{"formula": "Au6Si", "sg": "R-3m", "xc": "HSEsol", "density of states within about 0.2 eV of the Fermi energy [states/eV per atom]": 0.224}
{"formula": "Pt5ZnP", "sg": "P4/mmm", "case": "at 10 GPa", "xc": "r2SCAN meta-GGA", "density of states within about 0.2 eV of the Fermi energy [states/eV per atom]": 0.402}
{"formula": "NbSn2", "sg": "I4/mmm", "xc": "r2SCAN meta-GGA", "density of states within about 0.2 eV of the Fermi energy [states/eV per atom]": 0.365, "⟨v_F⟩ [10⁵ m/s]": 6.247, "energy per atom referenced to the Fddd structure [meV/atom]": 61.10}
{"formula": "YScNb3C4", "sg": "Cm", "xc": "HSE06 hybrid DFT", "density of states within about 0.2 eV of the Fermi energy [states/eV per atom]": 0.254}
{"formula": "Rb3ReH6", "sg": "Fm-3m", "case": "on the lattice of Cs3ReH6", "xc": "r2SCAN meta-GGA", "density of states within about 0.2 eV of the Fermi energy [states/eV per atom]": 0.638, "spin polarization ratio near the Fermi energy [%]": -100, "maximum atom-resolved spin moment [Bohr magnetons]": 1.941}
{"formula": "Co2Al3", "sg": "I4/mmm", "case": "at 1.5 GPa", "xc": "r2SCAN meta-GGA", "density of states within about 0.2 eV of the Fermi energy [states/eV per atom]": 0.267, "spin polarization ratio near the Fermi energy [%]": 56.35, "maximum atom-resolved spin moment [Bohr magnetons]": 0.733}
{"formula": "Y3ZrRh4", "sg": "P4/mmm", "xc": "r2SCAN meta-GGA", "remark": "doubtful: the k-mesh, or the interpolation on it, may be too coarse", "density of states within about 0.2 eV of the Fermi energy [states/eV per atom]": 0.471}
{"formula": "Ag2NiAu", "sg": "P4/mmm", "case": "at 4.5 GPa", "xc": "DFT (PBEsol)", "remark": "doubtful: the average over energy may be far from the value at the Fermi level itself, and can even change the other way", "density of states within about 0.2 eV of the Fermi energy [states/eV per atom]": 0.601}
{"formula": "CsCd4Bi3", "sg": "P4/mmm", "xc": "AM05", "density of states within about 0.2 eV of the Fermi energy [states/eV per atom]": 0.173}
{"formula": "V2MoAl", "sg": "P4_2/mmc", "case": "-1.5% uniaxial strain along [110]", "xc": "r2SCAN meta-GGA", "density of states within about 0.2 eV of the Fermi energy [states/eV per atom]": 1.291}
{"formula": "CuPdTi2", "sg": "Pm", "xc": "DFT (PBEsol)", "density of states within about 0.2 eV of the Fermi energy [states/eV per atom]": 1.058, "⟨v_F⟩ [10⁵ m/s]": 2.513}
{"formula": "Ta4SnC2Se", "sg": "P-6m2", "xc": "MS2", "density of states within about 0.2 eV of the Fermi energy [states/eV per atom]": 0.375}
{"formula": "V5W3", "sg": "P4/mmm", "xc": "DFT-LDA", "density of states within about 0.2 eV of the Fermi energy [states/eV per atom]": 1.109}
{"formula": "Pt4S", "sg": "P-42_1c", "xc": "HSE06 hybrid DFT", "remark": "doubtful: the average over energy may be far from the value at the Fermi level itself, and can even change the other way", "density of states within about 0.2 eV of the Fermi energy [states/eV per atom]": 0.256}
{"formula": "V4W", "sg": "R-3m", "xc": "r2SCAN meta-GGA", "density of states within about 0.2 eV of the Fermi energy [states/eV per atom]": 1.379}
{"formula": "Si4C3Ge", "sg": "Pm", "case": "+2.4% shear strain between [100] and [010]", "xc": "DFT (PBEsol)", "density of states within about 0.2 eV of the Fermi energy [states/eV per atom]": 0.134, "strain-induced change in total energy [meV/atom]": 2.210, "τ [GPa]": 2.356}